First-principles data

- CoNi2Si6 (P-3m1): SCAN volume per atom 13 Å³ per atom
- AgI (Fm-3m): WC harmonic mean of the directional hole effective masses 0.418 m0
- Cs2ZrBr3I3 (R3m), (0001)-plane biaxial strain: +1%: DFT (PBEsol) volume per atom 40 Å³ per atom
- ScTaO4 (Cmc21), +1% biaxial strain in the (001) plane: revPBE calculated E_g (direct) 3.361 eV